Computed values

* C₃N₄ [P-6m2]: r2SCAN+rVV10 formation energy 0.30 eV per atom
* zirconium molybdenum telluride Zr₆MoTe₂ [P-62m]: r²SCAN formation energy -0.49 eV per atom
* barium platinum antimonide BaPt₄Sb₁₂ [Im-3]: r²SCAN magnetic moment 0.00 μB per atom
* ordered Ga₀.₅Al₀.₅Sb [R3m], temperature: 300, grain: 50: Boltzmann equation in PET-MAD (on a structure that the potential relaxed and DFT didn't) free path beyond which half of the heat is carried at 300 K by the Boltzmann equation in a learned potential 1071.4 nm, mean lattice thermal conductivity in grains of 50 nm at 300 K by the Boltzmann equation in a learned potential 6.3 W/(m K)